DFT results

[rev-vdW-DF2] an adatom of S on the Se face on free-standing monolayer MoSSe (Janus 2H): thermodynamically stable charge state with the Fermi level at mid-gap = 0.00 e
[r2SCAN on HSE06 geometries] β-Si₃N₄ (space group P6₃/m), hafnium at the silicon position (Hf_Si), charge -1, spin 1/2, about Cs symmetry, nucleus: Si with 4 N at 1.65 to 1.75 Å, 3.06 Å from the atom with the most spin, mean of 2 alike (remark: the isotropic part lacks core polarization): A_iso(²⁹Si) = -66.4 MHz, anisotropic ²⁹Si hyperfine constant b (A∥ = a + 2b) = -3.16 MHz